DFT results

Compound & Space group & Functional & Result \\
\hline
K$_{6}$FeSb$_{5}$S$_{12}$ & C2, No. 5 & r2SCAN+rVV10 & maximum local magnetic moment 3.61 μ_B; J$_{s}$ 0.00 T; energy of the lowest non-ferromagnetic order relative to the ferromagnetic state -1 meV per magnetic atom \\
Sr$_{2}$PtO$_{3}$(010) slab & Ama2, No. 40 & r2SCAN+rVV10 & specific surface energy 0.84 J/m^2 \\
NaPd$_{3}$AsP$_{5}$ & C2/c, No. 15 & HSE06 & theoretical band gap 1.12 eV \\
LaHf$_{2}$Ir$_{2}$ & I4/mmm, No. 139 & r2SCAN & volume per atom 22.4 Å³/atom \\